Simulation summary

A Si atom (bonded to 2 H, and to 2 Ni and Si of the surface) of intact adsorbed SiH2 on NiSi(010) (clean surface, Pnma indexing, b = shortest axis) (coverage = 0.89/nm2) was studied in r2SCAN on r2SCAN+rVV10 geometries (remark: the thin slab distorts; the surface is metastable, as it has a lower form; at best metastable, as a reacted form is lower; a bond of the surface opens), where its ground-state q_Bader(Si) equals 1.35 e, its Bader charge on Si in the core-hole state, including the charge of the hole equals 0.13 e and its increase in the adsorbate's Bader electron population with the core hole (an overestimate of the charge transfer) equals 1.60.

Within r2SCAN, Si_i in amorphous W₆₄B₂₀N₁₆ (optimized from starting points in the largest free-volume pockets, avg. over sites) (remark: a learned potential made the glass) is found to have a Bader effective charge of Si at the easiest hop's saddle, positive for electron loss of 0.79 e, a QTAIM atomic volume of Si at the saddle point of the hop with the smallest migration barrier of 11.5 Å³, a magnetic moment of Si at the saddle point of the jump with the lowest migration barrier of 0 μB and a distance from Si to its nearest atom at the easiest hop's saddle of 1.88 Å.